- gas-phase reaction GeH2(py) → GeH2 + pyridine, py: pyridine: a collision-limit estimate on CCSD(T)//PBE0-D3(BJ) (remark: not checked against measurements) upper bound on log10(k∞/s⁻¹) at 200 °C 5.5, upper bound on log10(k∞/s⁻¹) at 300 °C 7.5, upper bound on log10(k∞/s⁻¹) at 400 °C 8.9